DFT results

(101)-oriented alpha-cristobalite SiO2 with 4.9 Q3 Si-OH surface sites per nm², band of the O-H stretch of weakly hydrogen-bonded OH bonded to Si (2 modes per cell) at the reacting site before the step O-H* + HfCp(NMe2)3 → O-Hf(C5H5)(NMe2)2* + HNMe2, 1.6 nm² per periodic cell
functional: PBEsol
average bond length for the stretching mode: 0.985 Å

Si(100)-(2×1), with one H on each dimer atom, band of the symmetric C-H stretch of CH3 bonded to C (one mode per cell) at the reacting site after the step Si-H* + Hf(NEtMe)4 → Si-NEtMe* + HfH(NEtMe)3, 1.2 nm² cell
functional: rev-vdW-DF2
remark: the product may have lower forms
average bond length for the stretching mode: 1.102 Å